compound	space group	case	functional	result	experimental value
2H-SnS2	P-3m1	on the r2SCAN+rVV10 structure	RPA	crystal cohesive energy 3.46 eV per atom	cohesive energy = 3.49 eV per atom (heats of formation)
Al2CuO4 spinel	-	-	revPBE+D3	cell length a 8.104 Å	a = 8.079 Å (spinel, quenched from 1173 K, X-ray diffraction)